ordered GaSb0.5As0.5 (P3m1), 1 + 1 superlattice | HSEsol | theoretical band gap Eg: 0.00 eV; vs lab value: GaSb0.5As0.5 (alloy, F-43m): band gap = 0.81 eV
CaLaTe2 (P4/mmm) | HSE12 | mean atomic volume: 33.1 Å^3/atom
AlGaTe2 (P4/nmm), 4 + 4 superlattice | HSE06 | electronic density of states near the Fermi level (within about 0.4 eV): 0.385 states/eV per atom
Sc2SeSF2 (P2_1/m), 4 + 4 superlattice | HSE06 | theoretical band gap Eg: 1.25 eV